Computed values

DD-PBE0 predicts that interstitial F in amorphous In-Ga oxide (In:Ga = 1:5) (at a site where it rests at charge -1 as a fluoride ion, with F bonded to Ga at 1.95 Å, In at 2.28 Å, Fermi level at the conduction band minimum, against ½F2) (remark: a learned potential made the glass; not checked against measurements; one site in one model) has an energy required to form the defect in charge state -1 of -4.12 eV.

HSE gives interstitial H in amorphous In-Ga-Zn oxide (In:Ga:Zn = 1:3:6) (mean over sites, Fermi level at the conduction band minimum, against ½H2) (remark: a learned potential made the glass; not checked against measurements) an energy required to form the defect in charge state +1 of -0.46 eV and an E_f (q = -1, hydride only at q = -1) of 0.73 eV.

rev-vdW-DF2 gives CH3CNHC adsorbed on Rh(111) (remark: this method missed its lab check) an E_form (ref. CH4(g), NH3(g), H2(g)) of 3.15 eV.

r²SCAN predicts that an interstitial N2 molecule in amorphous In-Ga-Zn oxide (In:Ga:Zn = 4:1:1) (at a site beside a void where it rests at charge 0 as an N2 molecule, with N bonded to In at 2.43 Å, and N bonded to no metal, Fermi level at the conduction band minimum, against N2 gas) (remark: a learned potential made the glass; not checked against measurements; without dispersion; one site in one model) has an energy required to form the defect in charge state 0 of 1.30 eV.

HSE predicts that a +2 charged peroxide defect (self-trapped holes) in amorphous InGaZnO4 (on atoms within a few Å of an O site at the top of the valence band, originally bonded to Zn at 1.89 Å, Zn at 1.98 Å, Zn at 2.00 Å, Zn at 2.00 Å, Fermi level at the conduction band minimum, against the perfect film) (remark: a learned potential made the glass; not checked against measurements, and a related check on crystals missed; one site in one model) has an energy required to form the defect in charge state +2 of 3.12 eV.

HSE gives N occupying the oxygen site in amorphous 2:2:1 In-Ga-Zn oxide (O site, pre-defect bonds to In of 2.04/2.06/2.07 Å, EF = EC, vs. ½N2 and ½O2) (remark: a learned potential made the glass; not checked against measurements, and a related check on crystals missed; one site in one model) an energy required to form the defect in charge state +1 of 5.90 eV and an energy required to form the defect in charge state -1 of 3.75 eV.

r2SCAN+rVV10//rev-vdW-DF2 gives NH adsorbed on the Si-terminated TaSi2(10-12) surface (remark: the same calculation in rev-vdW-DF2 missed its lab check; the surface itself rearranges) a formation energy referenced to gas-phase NH3 and H2 of -1.13 eV.

RPBE//rev-vdW-DF2 gives Co(CH3NC(CH3)NCH2)(Me-amd) adsorbed on Co/Si-terminated CoSi(100) (Me-amd: N,N'-dimethylacetamidinate) (remark: the same calculation in rev-vdW-DF2 missed its lab check; some starts fell apart, so it may be short-lived) a ΔEf [Co(s), CH4(g), NH3(g), H2(g) reference] of 10.48 eV.

rev-vdW-DF2 gives atomic O adsorbed on Si-terminated hexagonal MoSi2(10-11) (remark: this method missed its lab check) a formation energy referenced to gas-phase H2O and H2 of -1.01 eV.

rev-vdW-DF2 predicts that adsorbed SiCl2SiCl3 on Si-terminated CoSi2(111) carrying 2.7 pre-adsorbed Co per nm² (supercell area of 1.12 nm²) (remark: this method missed its lab check on clean surfaces; an adsorbate has partly split) has an E_form (ref. HCl(g), SiH4(g), H2(g)) of -6.49 eV and a ΔΔE_ads vs. clean surface (positive = weaker binding) of -1.27 eV.

HSE gives near-interfacial V_O in an amorphous Al2O3/InGaZn4O7 bilayer, both layers amorphous (0.2 Å into the amorphous Al2O3 from interface 1, at a site bonded to 1 Al + 1 Ga + 2 Zn, Fermi level at the VBM of amorphous InGaZn4O7, against O2 molecules) (remark: one site in one model; not converged with the cell's size; not checked against measurements) a formation energy of the 0 charge state of 4.69 eV.

r²SCAN predicts that O-site F in amorphous Ga-Zn mixed oxide ([Ga]:[Zn] = 5:1) (O site, pre-defect bonds to Ga of 1.83/1.84/1.92 Å, EF = EC, vs. ½F2 and ½O2) (remark: a learned potential made the glass; not checked against measurements; one site in one model; the ion has left its site, so it's more like an interstitial near a neutral vacancy) has an energy required to form the defect in charge state -1 of 0.80 eV.

GGA-PBEsol gives a single W vacancy at the bcc-W(310) surface (bulk-truncated surface, enlarged supercell with 156 sites) (remark: not checked against measurements) an energy of formation, E_f, measured from the bulk of 0.27 eV.

HISS gives N on O's site in amorphous In-Ga-Zn oxide (In:Ga:Zn = 5:1:6) (at an O site originally bonded to Ga at 1.83 Å, Zn at 1.90 Å, In at 2.20 Å, Fermi level at the conduction band minimum, against ½N2 and ½O2) (remark: a learned potential made the glass; not checked against measurements, and a related check on crystals missed; one site in one model) an energy required to form the defect in charge state +1 of 4.88 eV and an energy required to form the defect in charge state -1 of 4.22 eV.

optB88-vdW//rev-vdW-DF2 gives atomic H adsorbed on Si-terminated C54-TiSi2(111) precovered with 8.8 Br per nm² (supercell area of 1.36 nm²) (remark: the same calculation in rev-vdW-DF2 missed its lab check on clean surfaces; the surface itself rearranges; the layer has a lower arrangement that the search missed; the search may have missed a lower arrangement of the layer; may include a further rebuilding of the surface; the layer is metastable) a formation energy w.r.t. H2 gas of -0.34 eV and a ΔΔE_ads vs. clean surface (positive = weaker binding) of -0.09 eV.

optB88-vdW//rev-vdW-DF2 gives SiCH3 adsorbed on Ni/Si-terminated NiSi(111) (remark: the same calculation in rev-vdW-DF2 missed its lab check) an E_form (ref. CH4(g), SiH4(g), H2(g)) of -0.74 eV.

optB88-vdW//rev-vdW-DF2 gives HfBr2* on Hf/N-terminated HfN(100) (remark: the same calculation in rev-vdW-DF2 missed its lab check) a formation energy referenced to solid Hf and gas-phase HBr and H2 of -4.57 eV.

r²SCAN predicts that interstitial H near the interface of pseudomorphic Si on Si0.75Ge0.25(001) (1.3 Å into the Si from interface 1, bonded to 2 Si at charge +1, bonded to 1 Si at charge -1, Fermi level at the VBM of Si0.75Ge0.25, against H2 molecules) (remark: one site in one model; not checked against measurements) has a formation energy of the +1 charge state of 1.20 eV, a formation energy of the 0 charge state of 1.61 eV and a formation energy of the -1 charge state of 1.95 eV.

r²SCAN predicts that an extra hydrogen atom in an interstitial position near the boundary between HfO2/SiO2 and the (001) face of Si0.75Ge0.25 strained to match silicon (1.0 Å into the Si0.75Ge0.25 from interface 1, the upper (001) face of Si0.75Ge0.25 against SiO2, bonded to 2 Si at charge +1, bonded to 1 Si at charge -1, Fermi level at the VBM of Si0.75Ge0.25, against H2 molecules) (remark: one site in one model; probably a metastable form; not checked against measurements) has a formation energy of the 0 charge state of 1.55 eV.

rev-vdW-DF2 predicts that cyclic CH(SiCl2)CHCHCHCH adsorbed on Si-terminated NbSi2(10-12) (remark: this method missed its lab check) has a formation energy ΔEf with respect to gaseous HCl, SiH4, CH4 and H2 of 2.55 eV.

optB88-vdW//rev-vdW-DF2 predicts that HfCp adsorbed on Si-terminated HfSi(210) (axes b < c < a) (remark: the same calculation in rev-vdW-DF2 missed its lab check) has a formation energy referenced to solid Hf and gas-phase CH4 and H2 of 4.39 eV.

optB88-vdW//rev-vdW-DF2 predicts that AlH(CH3)2F* on Al/Rh-terminated RhAl(110) (remark: the same calculation in rev-vdW-DF2 missed its lab check; a pose with a barely broken bond is lower; some starts fell apart, so it may be short-lived) has a ΔEf [Al(s), CH4(g), HF(g), H2(g) reference] of -2.21 eV.

r2SCAN+rVV10//rev-vdW-DF2 gives Al(N(CH3)2)Cl adsorbed on Al-terminated θ-CuAl2(001) (remark: the same calculation in rev-vdW-DF2 missed its lab check) a ΔEf (vs. Al(s), CH4(g), NH3(g), HCl(g), H2(g)) of -1.04 eV.

r²SCAN gives O_i in a-In-Zn-O (In:Zn = 2:1) (site whose q = 0 relaxed structure is a peroxide, In–O distances 2.17 and 2.18 Å to one O and 2.14 and 2.26 Å to its partner, n-type limit with EF at the CBM, ½O2 reservoir) (remark: a learned potential made the glass; not checked against measurements, and a related check on crystals missed; a single hole may be bound too weakly; one site in one model) an energy required to form the defect in charge state -1 of 0.33 eV.

optB88-vdW//rev-vdW-DF2 predicts that the CH2C(O)CHC(CH2)O/Co(0001) adsorption system (remark: the same calculation in rev-vdW-DF2 missed its lab check) has an E_form (ref. CH4(g), H2O(g), H2(g)) of 4.90 eV.

rev-vdW-DF2 predicts that an atom of hydrogen bound to the aluminum-terminated (100) face of RuAl already covered with 5.6 CH3 units per square nanometer (supercell area of 1.07 nm²) (remark: this method missed its lab check on clean surfaces) has a formation energy w.r.t. H2 gas of -0.24 eV and a ΔΔE_ads vs. clean surface (positive = weaker binding) of -0.05 eV.

r²SCAN gives the H interstitial at SiO2/4H-SiC interfaces on the two polar faces (1.0 Å into the 4H-SiC from interface 1, the Si face, (0001), of 4H-SiC against SiO2, bonded to 1 C + 1 Si at charge +1, bonded to 3 Si at charge -1, Fermi level at the VBM of 4H-SiC, against H2 molecules) (remark: one site in one model; its depth differs with its charge; not checked against measurements) a formation energy of the -1 charge state of 3.70 eV.

HSE predicts that interstitial hydrogen near the interfaces of SiO2 with the two polar faces of GaN (3.9 Å into the amorphous SiO2 from interface 2, the N face, (000-1), of GaN against SiO2, bonded to 1 O at charge +1, bonded to 1 Ga at charge -1, Fermi level at the VBM of GaN, against H2 molecules) (remark: one site in one model; not checked against measurements) has a formation energy of the +1 charge state of -2.94 eV.

rev-vdW-DF2 gives SiI2N(C(CH3)(NCH3))(CH3) adsorbed on Si-terminated IrSi(011) (axes b < a < c) (remark: this method missed its lab check; some starts fell apart, so it may be short-lived) a ΔE_form against gas-phase CH4, NH3, SiH4, HI and H2 of -0.59 eV.

HSE06 (relaxed in HSE06) predicts that a N2_i molecule in a-In-Ga-Zn-O at an In:Ga:Zn atomic ratio of 3:1:1 (void-adjacent site where it sits as molecular N2 in charge state 0, neither N bonded to a metal, EF at the CBM, relative to N2 gas) (remark: a learned potential made the glass; not checked against measurements; without dispersion; one site in one model) has an energy required to form the defect in charge state 0 of 1.03 eV.

r²SCAN gives an O vacancy near the interface of amorphous Al2O3 on amorphous In3GaZn2O8 (4.2 Å into the amorphous In3GaZn2O8 from interface 2, at a site bonded to 3 In, Fermi level at the VBM of amorphous In3GaZn2O8, against O2 molecules) (remark: one site in one model; not checked against measurements) a formation energy of the +1 charge state of 2.43 eV and a formation energy of the 0 charge state of 3.61 eV.

rev-vdW-DF2 gives CH3CH2CHC adsorbed on the (010) surface of ScSi with mixed Sc/Si termination (lattice parameters c < a < b) (remark: this method missed its lab check; the program warned about an electronic state) a formation energy referenced to gas-phase CH4 and H2 of 3.42 eV.